Simulation summary

a free-standing (011) film of 8 cation layers cut from polar orthorhombic (Pca21) HfO2, polar axis c, with 1 HF taken up on each face per 37 Å² cell by one-shot HSE06 on r2SCAN+rVV10 orbitals and geometries (remark: not checked against measurements; includes the effect of the field from its faces' net charge; it may have no barrier to the lower form; only metastable) -> slab energy in excess of the bulk crystal and free HF at 0 K, divided by the total area of both surfaces 0.662 J/m², energy measured from the monoclinic (P21/c) bulk and a reservoir of free HF at 0 K 263.6 meV per cation
a-SiO2 slab with 4.1 surface OH per nm², HfCl4 adsorbed on a full inhibitor layer of tris(dimethylamino)(methyl)silane (bound by SiMe(NMe2)3 + H* → SiC5H15N2* + C2H7N; 1.4 per nm²), less one molecule per cell,, 1.45 nm² surface unit cell by ωB97M-V//r2SCAN+rVV10 (remark: not checked against measurements; one patch of a glass that a learned potential made; the slab has a lower form) -> non-dissociative adsorption energy (negative if bound) -1.58 eV